DFT results

At the r2SCAN meta-GGA level, Mn3CrTe4 (P-3m1) shows a spontaneous magnetization of 0.061 T and a P(E_F) of -100 %. According to r2SCAN+rVV10, Ba2RhPt (R3m) has a spontaneous magnetization of 0.050 T and a P(E_F) of 42 %. At the r2SCAN meta-GGA level, Li3Pu3TaS8 (R-3m) shows a spontaneous magnetization of 0.57 T and a P(E_F) of 100 %. At the r2SCAN+rVV10 level, CsCu2OsCl8 (C2/m) shows a spontaneous magnetization of 0.11 T and a P(E_F) of -100 %. According to r2SCAN meta-GGA, RhPd4Pt4 (I4/mmm) has a spontaneous magnetization of 0.40 T and a P(E_F) of -53 %. According to r2SCAN+U, K2MgPu3O12 (P-1) has a spontaneous magnetization of 0.076 T. According to r2SCAN meta-GGA, Cs2ScPu3O12 (R-3m) has a spontaneous magnetization of 0.11 T. At the r2SCAN meta-GGA level, Sc12Co6In (Im-3) shows a spontaneous magnetization of 0.027 T and a P(E_F) of -34 %. According to r2SCAN+rVV10, Rb4Ce3BiTe8 (R-3m) has a spontaneous magnetization of 0.055 T. According to r2SCAN meta-GGA, Ni2Ir (Pnma) has a spontaneous magnetization of 0.77 T and a P(E_F) of -42 %. At the r2SCAN meta-GGA level, Cu6FeTiSe8 (P-42m) shows a spontaneous magnetization of 0.073 T and a P(E_F) of 62 %. At the r2SCAN meta-GGA level, Sc8IrAl2 (Immm) shows a spontaneous magnetization of 0.17 T and a P(E_F) of 32 %. According to r2SCAN+rVV10, Tl2CrNpSe4 (P2/m) has a spontaneous magnetization of 0.38 T and a P(E_F) of 100 %. According to r2SCAN meta-GGA, BiMnPa2O8 (I-4) has a spontaneous magnetization of 0.29 T. At the r2SCAN+rVV10 level, La5Sn2NTe (P4/mmm) shows a spontaneous magnetization of 0.015 T and a P(E_F) of 10 %. According to r2SCAN+U, CrTiF6 (C2/m) has a spontaneous magnetization of 0.44 T.